Task: estimate the harmonic transition-state theory on RPBE//rev-vdW-DF2 result for the reaction cyclo[CH(SiH)CHCHCHCH]* → cyclo[CH(Si)CHCHCHCH]* + H* on Si-terminated C49-TiSi2(021) (axes a < c < b).
Answer: lg(k<sub>fwd</sub>/s⁻¹) at 200 °C 11.0, lg(k<sub>fwd</sub>/s⁻¹) at 300 °C 11.8, lg(k<sub>fwd</sub>/s⁻¹) at 400 °C 12.3 and base-10 logarithm of the per-site reverse rate constant in s⁻¹ at 300 °C and unit coverages 7.0

Q: What does ωB97M-V/SMD//B3LYP-D4 give for the 1st intermediate of aq. Ga-As cleavage by H<sub>3</sub>PO<sub>4</sub> (Ga(OH)<sub>2</sub>(H<sub>2</sub>O)-AsH<sub>2</sub>, cluster model for GaAs) (6 further explicit waters, etchant at 1 mol/L, a path on which the metal first binds the new group; at this point: with the bond whole and a new group other than water on the metal)?
A: The Wiberg bond index of the Ga–As bond to the leaving group is 0.99, the IAO-derived charge of the gallium center is 1.06 e and the net atomic charge of the leaving As from IAO population analysis is -0.10 e.

Q: What does r²SCAN+rVV10 give for the reaction SiH4(g) → SiH3* + H* (dissociative adsorption; SiH3 goes to the P atom and H to the In atom) at the two atoms of one dimer (bare In and bare P) on clean InP(001)-(2×4) in the mixed-dimer model (2.77 nm² slab cell)?
A: The q<sub>B</sub>(reacting In, TS) is 0.52 e, the q<sub>B</sub>(reacting P, TS) is -0.98 e, the q<sub>B</sub>(reacting Si, TS) is 2.60 e and the q<sub>B</sub>(reacting H, TS) is -0.58 e.

Q: What does r²SCAN+rVV10 give for the reaction Hf-O + NH3 → Hf-NH2 + H-O of one molecule with one Hf-O bond in HfO<sub>2</sub> (amorphous) (one bond chosen as representative, 2.25 Å long, coordination 6 O at the attacked Hf and 3 Hf at the leaving O, angles to the bond at that O 106° and 140°) (remark: barely checked against measurements; a learned potential made the glass; other bonds change too; probably about 0.2 eV too low, to judge by coupled cluster on molecules; the search is unsure in glasses with a metal; the attacked bond doesn't fully break)?
A: The energy of the activated complex relative to the free gas and the bare glass is 2.42 eV.

Task: estimate the transition-state theory on HSE06-D3(BJ)//r²SCAN+rVV10 result for the reaction SiHCl3(g) → SiCl3* + H* (dissociative adsorption) at two neighbouring top atoms (bare Si and bare Si) on otherwise H-passivated Si(111) surface (1.15 nm² slab cell) (remark: r2SCAN+rVV10 missed its lab check on barriers).
Answer: common logarithm of the rate constant in s⁻¹ for the adsorbed reactant to cross the barrier at 800 °C 11.7 and common logarithm of the rate constant in s⁻¹ for the adsorbed reactant to cross the barrier at 1000 °C 11.8

Q: What does TASK on r²SCAN+rVV10 geometries give for 2H-WS<sub>2</sub>:V (P63/mmc, [V] = 7.7×10²⁰ cm⁻³, 4.17% of W sites) (ordered uncharged dopants in a bulk layered crystal, r2SCAN+rVV10-optimized lattice of the undoped material, spin-orbit effects ignored) (remark: not checked against measurements)?
A: The E<sub>VBM</sub> − E<sub>F</sub> is 0.402 eV and the E<sub>CBM</sub> − E<sub>F</sub> is 1.704 eV.

Q: What does r2SCAN give for polar orthorhombic (Pca21) HfO2 with Ba on 3.12% of the cation sites and compensating vacancies on 1.56% of the O sites ((001) film at -3% biaxial strain, one quasi-random Hf31BaO63 cell, uniform polarization reversal through the tetragonal structure) (remark: the same calculation in r2SCAN+rVV10 missed its lab check; real films switch at far lower fields)?
A: The intrinsic coercive field for forward switching, from the steepest slope of the energy path is 19.6 MV/cm and the intrinsic E<sub>c</sub> from the steepest slope of the path (backward) is 10.7 MV/cm.

Task: estimate the HSE06 + transition-state theory with r²SCAN prefactors result for an O vacancy holding one H in amorphous In-Ga oxide (In:Ga = 2:1) (mean over sites) (remark: a learned potential made the glass; not checked against measurements; in r2SCAN it would probably ionise first at some sites).
Answer: log10 of the rate in Hz at 100 °C for the lowest-barrier hop that takes H off a metal and into a hydroxyl, charge +1 -2.6, log10 of the rate in Hz at 250 °C for the lowest-barrier hop that takes H off a metal and into a hydroxyl, charge +1 1.9 and log10 of the rate in Hz at 400 °C for the lowest-barrier hop that takes H off a metal and into a hydroxyl, charge +1 4.4